DFT results

Formula & Symmetry & System & experiment & Method & Result \\
\hline
tin(II) hydroxychloride & C2/m & - & - & DD-r2SCANH with spin-orbit coupling & computed band gap 4.03 eV \\
Hf$_{4}$Co & Cmcm & - & - & r2SCAN meta-GGA & volume 19.9 Å³/atom \\
HgBiCs₂Br₆ & Fm-3m, No. 225 & - & - & r2SCAN+rVV10 & spin polarisation of the current, negative for the minority spin 0.00 %; root-mean-square Fermi velocity 6.59 10⁵ m/s; lowest plasma frequency of any direction 2.49 eV; resistivity times mean free path 53.3 10⁻¹⁶ Ω m²; resistivity times mean free path, along the best axis 53.3 10⁻¹⁶ Ω m²; resistivity times mean free path, along the worst axis 53.3 10⁻¹⁶ Ω m² \\
gadolinium fluorosulfide & P4/nmm & - & - & r2SCAN meta-GGA & shear modulus 58 GPa; Young's modulus 148 GPa \\
ScZrN2 & R-3m & spin-orbit: if heavy & - & r2SCAN meta-GGA & phonon-limited resistivity at 300 K along the best direction in r2SCAN, with any correction for spin-orbit coupling 13.16 μΩ cm; ratio of the highest to the lowest resistivity by direction in r2SCAN, with any correction for spin-orbit coupling 1.07; phonon-limited resistivity at 77 K by Ziman's formula in r2SCAN, with any correction for spin-orbit coupling 0.74 μΩ cm; rise of the phonon-limited resistivity with temperature at 300 K 0.475 % per K; Drude lifetime of the electrons at 300 K in r2SCAN, with any correction for spin-orbit coupling 8.5 fs; plasma energy in r2SCAN, with any correction for spin-orbit coupling 6.55 eV \\
Cu₂CeTl₂S₄ & C2/m, No. 12 & - & - & a photodiode's simulation (drift-diffusion, with HSE06's gap and carriers and r2SCAN's spectrum) & bandwidth-efficiency product 0.00 GHz; quantum efficiency at 850 nm 0.00 % \\
Y$_{2}$AsS & R$\bar{3}$m & - & - & DFT (PBEsol) & phonon-limited resistivity at 300 K along the best direction 15.45 μΩ cm; ratio of the highest to the lowest resistivity by direction 1.17; phonon-limited resistivity at 77 K by Ziman's formula 2.37 μΩ cm; rise of the phonon-limited resistivity with temperature at 300 K 0.369 % per K; Drude lifetime of the electrons at 300 K 11.5 fs; plasma energy in PBEsol 5.00 eV \\
GaAlO3 & Pna21 & - & - & r2SCAN meta-GGA & electronic permittivity by r2SCAN 3.43 \\
V$_{3}$B$_{2}$ & P4/mbm & - & - & r2SCAN, from the Fermi surface & mean plasma frequency 4.01 eV \\
PtVO$_{4}$ & I4$_{1}$md & (3 1 0) surface plane & - & r2SCAN meta-GGA & surface energy 1.02 J/m2 \\
CuIn$_{2}$PS$_{2}$ & I$\bar{4}$m2 & - & - & r2SCAN meta-GGA & energy of formation -0.54 eV/atom \\
Sc3GaN2 & P63/mmc & - & - & r2SCAN with the coupling to phonons & Sommerfeld coefficient γ in r2SCAN, with any correction for spin-orbit coupling 10.36 mJ/(mol K²) \\
Gd2CCl & P63/mmc & - & - & r2SCAN, at 300 K with vibrations & volume at 300 K with vibrations by r2SCAN 20.56 Å³ per atom \\
LiMn$_{3}$O$_{6}$ & C2/c & - & - & r2SCAN meta-GGA & energy of formation -2.08 eV/atom \\
vanadium dioxide(M1) & P2$_{1}$/c & - & density = 4.65 g/cm³ (specific gravity), cohesive energy = 5.96 eV per atom (heats of formation) & r2SCAN meta-GGA & density 4.72 g/cm³; energy above competing phases 14 meV/atom; cohesive energy 6.06 eV/atom \\
Sr$_{3}$Nb$_{2}$O$_{8}$ & R$\bar{3}$m & - & - & HSE06 hybrid DFT & net moment 0.00 μB/atom \\